monoclinic InGaAlSb₃ (#8) by PBEsol -> Hill-averaged shear modulus G_H 26.45 GPa, Hill Young's modulus E_H 67.30 GPa, Hill-averaged Poisson ratio 0.272, empirical Vickers hardness estimate 3.994 GPa, longitudinal wave velocity of the polycrystalline aggregate 4.032 km s⁻¹
WMo2Se2Te4 (P-6m2), -1.5% biaxial strain in the (0001) plane by rVV10 -> calculated minimum vertical band gap 0.706 eV
Ca6SnO8 (Fm-3m) by HSE06 -> calculated band gap 4.90 eV
trigonal ZrNb₃C₂N₂ (#156) by PBEsol -> C33 742.9 GPa, C44 65.45 GPa, Hill-averaged Poisson ratio 0.305, longitudinal wave velocity of the polycrystalline aggregate 7.630 km s⁻¹, aggregate shear-wave velocity V_S 4.038 km s⁻¹, Debye temperature derived from elastic moduli 598.2 K
GaAu2Cu9 (P-3m1) by HSE06 -> density of states N(E) averaged over approximately E_F ± 0.4 eV 0.253 states/eV per atom
Mg2CdZnSe4 (Amm2) by r2SCAN -> lowest zone-center optical phonon frequency (negative if imaginary) 39.91 cm^-1, average κ_L at 300 K 7.376 W/m·K, average lattice thermal conductivity of the isotopically pure crystal at 300 K 7.689 W/m·K
tetragonal LaY₂In₃ (#123) by r2SCAN -> C33 74.91 GPa, C44 45.55 GPa, Hill-averaged Poisson ratio 0.316
rhombohedral Cu₂SnCl₆ (#146), +3% biaxial (0001) strain at constant perpendicular cell length by HSE06+D3(BJ) -> calculated band gap 2.36 eV
cubic Nb₆GePt (#200) by r2SCAN -> cell volume per atom 17.2 Å^3/atom
Mg3RhCu2 (P4/mmm) by PBEsol -> cell volume per atom 15.0 Å^3/atom
Nb3Ta2Mo2 (R-3m) by PET-OMAD-S (machine-learned potential) -> ΔE_f -0.10 eV atom⁻¹
rhombohedral ZnSiO₃ (zinc metasilicate) (#167) by r2SCAN -> ΔE_f -2.15 eV atom⁻¹; vs lab value: ZnSiO3 (phase not stated): formation enthalpy = -1260 kJ/mol, or -2.612 eV/atom (298 K)